With r2SCAN, we obtain for Cd2Ta2O7 in Fd-3m a bulk elastic modulus of 174 GPa.
Calculations on HfZrTi2As2 in I4mm with r2SCAN yield a width of the hyperbolic energy window of 0.00 eV, a C* of 2, a lightness L* of 76.2, a colour coordinate a* of 1, a CIE 1976 colour parameter b* of 1 and a plasma energy (minimum over polarisation directions) of 2.10 eV.
Calculations on the (21-31) surface plane of hexagonal CrNbSi in P-62m, no. 189 with r2SCAN yield a surface energy σ of 2.4 J/m^2.
With r2SCAN, we obtain for TiNb3S6 in P6322 a light transmittance τ$_{v}$ of a layer of thickness 10 nm under daylight illumination of 31 %, a plasmonic quality factor −ε$_{1}$/ε$_{2}$ at 633 nm of 0.00, a reflectivity at 633 nm of 45 %, a reflectance difference between polarizations at 633 nm of 6 points, an average interband ε$_{2}$ from 800 to 2500 nm of 6.3 and a volume-normalized absorption cross-section of a small spherical particle in water, averaged over λ = 700–1350 nm of 2.28 μm² per μm³.